DFT results

Within r²SCAN, an interstitial W atom (W_i) in ZnInGaO4 (indium gallium zinc oxide) [No. 160] (remark: the spin is unsure; a lower state may be missing; the guest may have taken a host atom's site; this charge state isn't settled) is found to have an on-site magnetic moment of W in the +5 charge state, integrated over the PAW sphere of 0.80 μB and an on-site magnetic moment of W in the +4 charge state, integrated over the PAW sphere of 1.01 μB. Within r²SCAN, a W atom occupying a Ga lattice site (W_Ga) in β-gallium oxide (on the 4i site with 6 O neighbours at a mean 2.00 Å) (remark: the spin is unsure) is found to have an on-site magnetic moment of W in the 0 charge state, integrated over the PAW sphere of 2.55 μB. An interstitial W atom (W_i) in CuAu-ordered GaAlAs2 [No. 115] (an ordered alloy) was studied in r²SCAN (remark: the spin is unsure; a lower state may be missing), where its on-site magnetic moment of W in the +1 charge state, integrated over the PAW sphere equals 0.68 μB. Within r²SCAN, an interstitial W atom (W_i) in zinc-blende ZnSe (remark: the spin is unsure; a lower state may be missing) is found to have an on-site magnetic moment of W in the +1 charge state, integrated over the PAW sphere of 0.81 μB. Within r²SCAN, an interstitial W atom (W_i) in c-indium oxide (remark: the spin is unsure; a lower state may be missing; this charge state isn't settled) is found to have an on-site magnetic moment of W in the +5 charge state, integrated over the PAW sphere of 0.61 μB. A W atom occupying a Ge lattice site (W_Ge) in rhombohedral germanium telluride was studied in r2SCAN+rVV10 (remark: the spin is unsure; this charge state isn't settled), where its on-site magnetic moment of W in the +1 charge state, integrated over the PAW sphere equals 2.35 μB. Within r²SCAN, an interstitial W atom (W_i) in t-zirconia (remark: the spin is unsure; a lower state may be missing; this charge state isn't settled) is found to have an on-site magnetic moment of W in the +5 charge state, integrated over the PAW sphere of 0.62 μB.